Computed values

- tetragonal Hf$_{3}$Pd$_{2}$Te (I4/mmm): r2SCAN meta-GGA G-modulus 17 GPa, Young's modulus 42 GPa
- tetragonal Ti$_{3}$Fe$_{9}$Al$_{4}$ (P4/mmm): r2SCAN meta-GGA G-modulus 44 GPa, Young's modulus 118 GPa